* monocation [Sc(C2H6O7P2)(H2O)5]⁺ in water solution, capped trigonal prismatic, singlet, ligand bound by 2 phosphoryl O, protonated at alcohol O and phosphoryl O ×2; ligand, in any protonation state: 1-hydroxyethane-1,1-diphosphonate: ωB97M-V/SMD//B3LYP-D4 with no outer waters lowest Wiberg bond order from Sc to the ligand's phosphoryl O 0.46, highest Wiberg bond order from Sc to the ligand's phosphoryl O 0.55, Sc–Ow Wiberg bond index (min) 0.30, highest WBI among the Sc–H2O bonds 0.33